An O atom (bonded to 2 In, 1 Ga and 1 Zn at 1.83 to 2.28 Å) in low-density amorphous structure of InGaZnO4 at 4.75 grams per cubic centimetre (defect-free, quenched sample 2) was studied in DFT (r2SCAN) (remark: such values missed their lab check; a learned potential made the glass; the sign means little, as η is near 1), where its ¹⁷O quadrupole coupling constant (C_Q) equals 4.18 MHz and its quadrupolar asymmetry parameter ηQ equals 0.94.